RPBE predicts that Mn at the Σ5 (210)[001] symmetric tilt grain boundary in fcc Cu (1.17 solute atoms per nm²) (remark: the same calculation in r2SCAN missed its lab check) has a solute segregation energy from its most stable site in bulk Cu to the most favourable segregation site (negative for exothermic segregation) of -0.18 eV.